| formula | space group | case | method | remark | result | expt. |
|---|---|---|---|---|---|---|
| TaNb2 | I4/mmm | (001) surface, 14.8 Å film | HISS+SOC | doubtful: it includes the strain energy of another functional's geometry | surface formation energy 2.53 J/m2 | - |
| BaAg2SiSTe3 | P1 | Bi substituting for Te (site 3 of 3), 5.56% Bi | r²SCAN | - | total spin magnetic moment of the cell 1 μB; maximum local spin moment 0.219 μB | - |
| La2Pd2O5 | P42/m | - | r²SCAN | - | computed max. energy gap near EF 1.472 eV; computed HOMO-LUMO gap 1.472 eV | - |
| tetragonal Zn2NiSc3(110) surface | #123 | slab thickness = 9.1 Å | BEEF-vdW | doubtful: it includes the strain energy of another functional's geometry | surface formation energy 1.32 J/m2 | - |
| YPd7Si2 | I4/mmm | - | HSE06 | - | computed band gap 0.00 eV | - |
| Co3Ni2Cu5 | P3m1 | - | EAM (force field) | - | bulk modulus B 145 GPa | - |
| CdHg2Se3 | Cc | (010) surface, 19.5 Å film | HSE06 | doubtful: it includes the strain energy of another functional's geometry | surface formation energy 0.22 J/m2 | - |
| 4H-silicon carbide | #186 | Ge_Si defect (site 2 of 2), 1/16 substitution | MGGAC | - | computed max. energy gap near EF 2.966 eV; computed HOMO-LUMO gap 2.966 eV | undoped SiC (4H, P63mc): band gap 3.26 eV (300 K) |
| rhombohedral BaTiO3 | R3m | Mo substituting for Ti, 1 in 7 | PBEsol | - | substitution energy E_sub 3.66 eV | - |
| ZnSnS2 | - | In_Zn defect in a sheet, 1/8 substitution | HSE06 | - | substitution energy E_sub 1.21 eV | - |
| hexagonal Zn4Mg6Ba | #187 | - | BEEF-vdW | doubtful | near-Fermi-level density of states (DOS, window half-width ≈ 0.4 eV) 0.417 states/eV per atom | - |
| HMnNiO3 | Cmc21 | neutral Li interstitial, 24-atom cell | PBEsol | doubtful | total spin magnetic moment of the cell 0.479 μB; maximum local spin moment 3.229 μB | - |
| ScPtSn | P63mc | (11-20) surface, 9.0 Å film | MGGAC | - | work function 4.51 eV | - |
| orthorhombic Ni5Pd3 | #65 | - | MACE-MPA-0 (machine-learned potential) | - | elastic-constant Debye temperature TD 395.6 K | - |
| trigonal CoCu9Sb2 | #164 | - | MACE-MPA-0 (machine-learned potential) | - | bulk modulus B 106 GPa | - |
| hexagonal GaSc4GeC2(11-20) surface | #187 | slab thickness = 4.9 Å | HISS | - | computed band gap 0.00 eV | - |
| tetragonal Al5Ti2 | #139 | - | PBEsol | - | near-Fermi-level density of states (DOS, window half-width ≈ 0.4 eV) 0.685 states/eV per atom | - |
| tetragonal ordered Cs0.5Rb0.5NaSe | #99 | V_Rb⁰ defect, supercell of 24 atoms | r2SCAN0 | - | computed max. energy gap near EF 3.056 eV; computed HOMO-LUMO gap 0.614 eV; total spin magnetic moment of the cell 1 μB; maximum local spin moment 0.462 μB | - |
| Lu4As2SbBi | P2/m | - | BEEF-vdW | doubtful: it includes the strain energy of another functional's geometry | enthalpy of formation -1.06 eV/atom | - |
| wurtzite ZnTe | P63mc | Sc substituting for Zn, 1 in 18 | r²SCAN | - | substitution energy E_sub -0.21 eV | - |
| La2ScPdO6 | C2/m | neutral H interstitial, 30-atom cell, from the pure elements | OFR2 | doubtful: it includes the strain energy of another functional's geometry | defect formation energy -0.37 eV | - |
| MgAg2Cu | I4/mmm | (100) surface, 4.0 Å film | HSE06 | doubtful | work function 3.90 eV | - |
| monoclinic InPt4 | #15 | Cd_In defect, 1/6 substitution | PBEsol | doubtful: it relaxed to a cell whose proportions differ from the given one's by over 8% | near-Fermi-level density of states (DOS, window half-width ≈ 0.4 eV) 0.648 states/eV per atom | - |
| rhombohedral W2Nb2O11 | #166 | two-dimensional crystal, 1L nanosheet | EV93 | - | E_vac − E_VBM 8.58 eV | - |
| CoNiSi2 | P21 | (100) surface, 8.8 Å film | r²SCAN | - | mean nearest-neighbour (NN) spacing 2.250 angstrom; slab thickness between the outermost nuclei 7.824 angstrom; shortest interatomic contact 2.199 angstrom | - |
| Sc5Ru4Au | P4/mmm | - | r²SCAN | - | near-Fermi-level density of states (DOS, window half-width ≈ 0.2 eV) 0.511 states/eV per atom | - |
| tetragonal SnWV | #139 | - | PET-OMat-S (machine-learned potential) | - | elastic modulus C44 51.47 GPa; ν_VRH 0.307; longitudinal wave speed cL in a polycrystal 4.381 km s⁻¹; polycrystalline shear wave velocity 2.312 km s⁻¹; elastic-constant Debye temperature TD 292.3 K | - |
| zinc blende cadmium sulfide | #216 | Pd_Cd defect, 1/16 substitution | HSE06 | doubtful: it includes the strain energy of another functional's geometry | substitution energy E_sub 2.51 eV | - |
| monoclinic TaLi2O3(010) surface | #12 | slab thickness = 4.4 Å | TASK | - | E_vac − E_VBM 4.50 eV | - |
| cubic Zn2Ta3N | #213 | P_N defect, 1/4 substitution | PBE0 | - | computed HOMO-LUMO gap 0.000 eV | - |
| cubic Al12Ti(001) surface | #204 | slab thickness = 7.6 Å | HSE06 | - | computed band gap 0.00 eV | - |
| rhombohedral Ta3TiMg3N8 | #166 | Ta_Mg⁰ defect, 30 atoms per supercell, pure elements as reference | vdW-DF2 | doubtful: it includes the strain energy of another functional's geometry | defect formation energy 0.12 eV | - |